DFT results

formula & functional & remark & E$_f$ (vs. CH$_4$(g), SiH$_4$(g), H$_2$O(g), H$_2$(g)) [eV] \\
\hline
Si(CH$_3$)(OC(CH$_3$)(CHC(CH$_3$)(O))) on Ru(0001) & RPBE//rev-vdW-DF2 & the same calculation in rev-vdW-DF2 missed its lab check & 5.45 \\